B5CSc2Ti2 (space group P-3m1, trigonal), pair: Sc Ti by a learned potential, in random cells that it relaxed and DFT didn't => chemical ordering energy predicted by a machine learning interatomic potential 23 meV atom⁻¹
PbPd2Sn3 (space group R3m, rhombohedral), pair: Pb Sn by a learned potential, in random cells that it relaxed and DFT didn't => chemical ordering energy predicted by a machine learning interatomic potential -3 meV atom⁻¹
GaLi2NaP2 (space group I-42d, tetragonal), pair: Li Na by a learned potential, in random cells that it relaxed and DFT didn't => chemical ordering energy predicted by a machine learning interatomic potential 13 meV atom⁻¹
CuFeO5P (space group C2/c, monoclinic), pair: Cu Fe by a learned potential, in random cells that it relaxed and DFT didn't => chemical ordering energy predicted by a machine learning interatomic potential 27 meV atom⁻¹